First-principles data

At the MVS level, Cu<sub>2</sub>GaBS<sub>4</sub> (space group No. 121) (remark: doubtful) shows a mean electron mass of 0.30 m_e. According to PET-OMat-S (machine-learned potential), BaMgS<sub>2</sub> (space group No. 63) (remark: without LO-TO splitting) has a top optical phonon of 392 cm-1. According to r²SCAN, Mg<sub>2</sub>BiN<sub>3</sub> (space group No. 36) has a highest zone-centre vibration of the computed cell of 629.1 cm⁻¹. According to HSE06, TaNbTiN<sub>3</sub> (space group No. 38) has a density of states within about 0.2 eV of the Fermi level of 0.358 states/eV per atom. According to r²SCAN, CsInBr<sub>2</sub> (space group No. 166) ((0001) biaxial strain, ε<sub>∥</sub> = +2.25%, ε<sub>⊥</sub> = 0) has a mean electronic relative permittivity of 3.317, a long-wavelength refractive index (mean over directions) of 1.821 and a birefringence (extraordinary less ordinary index) of -0.094. At the GFN1-xTB (tight binding) level, ordered Ge<sub>0.25</sub>Si<sub>0.75</sub> (space group No. 156) (+2.4% (0001) biaxial strain) shows a volume of 23.4 Å³/atom. At the HSE06 level, TmSc2O4I (space group P4/mmm) shows a net moment of 0.25 μB/atom. At the TM level, BaRhGa<sub>3</sub> (space group No. 107) shows a density of states within about 0.2 eV of the Fermi level of 0.584 states/eV per atom. According to HSE06, Hg<sub>3</sub>Se<sub>2</sub>Te (space group No. 5) has a calculated band gap of 0.91 eV. At the r²SCAN level, Pr<sub>2</sub>Sn<sub>2</sub>O<sub>5</sub>S<sub>2</sub> (space group No. 139) (in the unit cell of Pr<sub>2</sub>Ti<sub>2</sub>O<sub>5</sub>S<sub>2</sub>) shows a largest spin moment on one atom of 1.848 μB. According to HSE03, CdSn<sub>3</sub>Se<sub>4</sub> (space group No. 123) (under +4.5% shear between [100] and [001]) has a calculated band gap of 0.00 eV. According to PET-OMat-S (machine-learned potential), In4AlNSb4 (space group R3m) (remark: without LO-TO splitting) has a top optical phonon of 460 cm-1. At the WC level, YGa<sub>4</sub>AlN<sub>6</sub> (space group No. 156) shows an energy of formation of -0.75 eV/atom. At the PBEsol level, BaPt (space group R-3m) (remark: doubtful) shows a phonon-limited resistivity at 300 K of 49.2 μΩ cm. According to HSEsol, CuRuCo<sub>4</sub>Ni<sub>4</sub> (space group No. 10) has a net moment of 1.16 μB/atom. According to optB86b-vdW, WRuSiGe<sub>3</sub> (space group No. 38) has an energy of formation of 0.01 eV/atom. At the LDA level, Al<sub>5</sub>NPAs<sub>3</sub> (space group No. 8) shows a mean electron mass of 0.41 m_e. At the rVV10 level, 1T-HfSe<sub>2</sub> (under +1.5% shear between [1-100] and [0001]) (remark: without LO-TO splitting) shows a top optical phonon of 206 cm-1. According to MGGAC, Ba<sub>2</sub>TiS<sub>2</sub>Te<sub>2</sub> (space group No. 139) (in the unit cell of Ba<sub>2</sub>ZrS<sub>2</sub>Te<sub>2</sub>) has a density of states within about 0.2 eV of the Fermi level of 0.118 states/eV per atom. According to PBEsol, La2BiO2 (space group I4/mmm) (+1.6% biaxial strain in the (001) plane) has a density of states within about 0.2 eV of the Fermi level of 0.165 states/eV per atom, an energy relative to the unstrained cell of 4.883 meV/atom and a mean in-plane stress, positive in tension of 2.076 GPa. According to optB86b-vdW, MgAgZn<sub>2</sub> (space group No. 139) has a volume of 16.2 Å³/atom. At the r²SCAN+rVV10 level, ordered Zn<sub>0.25</sub>Cd<sub>0.75</sub>O<sub>2</sub> (space group No. 148) shows a hole mass (harmonic mean over directions) of 1.130 m_e and an energy of mixing from ZnO2 and CdO2 in the Pa-3 structure of 18.06 meV/atom. At the MS2 level, ordered ScSe<sub>0.5</sub>S<sub>0.5</sub> (space group No. 160) shows a volume of 18.9 Å³/atom. According to BLYP, Sr<sub>9</sub>P<sub>5</sub>N (space group No. 8) (remark: doubtful: it includes the strain energy of another functional's geometry) has an energy of mixing from Sr3N2 and Sr3P2 in the C2/m structure of 42.92 meV/atom. According to MS2, hexagonal MoP has a density of states within about 0.2 eV of the Fermi level of 0.386 states/eV per atom and a mean Fermi velocity of 6.220 10⁵ m/s. According to SevenNet-0 (machine-learned potential), AgCdAlS<sub>3</sub> (space group No. 8) has a bulk modulus of 55 GPa. At the HISS+SOC level, Ba<sub>2</sub>LiO<sub>2</sub>Br (space group No. 166) (in the unit cell of Sr<sub>2</sub>LiO<sub>2</sub>Br) shows a calculated smallest direct gap of 5.804 eV. According to PET-MAD-S 1.6 (machine-learned potential), NaLaIn2Cl6 (space group R3) has a bulk modulus of 15 GPa. According to PET-OMAD-S (machine-learned potential), Ag<sub>2</sub>LiSbTe<sub>4</sub> (space group No. 121) has an elastic constant C44 of 18.19 GPa, a Poisson's ratio (Hill average) of 0.337, a longitudinal speed of sound in a polycrystal of 3.095 km/s, a transverse speed of sound in a polycrystal of 1.534 km/s and an elastic Debye temperature of 161.4 K. At the PBEsol level, MgCd2C3N6 (space group C2/m) shows a longitudinal speed of sound in a polycrystal of 5.690 km/s, a transverse speed of sound in a polycrystal of 2.526 km/s and an elastic Debye temperature of 367.5 K. According to r²SCAN+D3(BJ), HfSSe (space group No. 156) (-3% (0001) biaxial strain) has a strain normal to the (0001) plane of 1.238 %. At the PBEsol level, Hf<sub>2</sub>Zr<sub>2</sub>As (space group No. 164) shows an elastic constant C33 of 187.4 GPa, an elastic constant C44 of 39.60 GPa, a Poisson's ratio (Hill average) of 0.351, a longitudinal speed of sound in a polycrystal of 4.008 km/s, a transverse speed of sound in a polycrystal of 1.922 km/s and an elastic Debye temperature of 231.6 K.